Computed values

Ru (P63/mmc), Mo_Ru defect, 96 atoms in the defect-free supercell by r2SCAN => magnetic moment of Mo 0.00 μB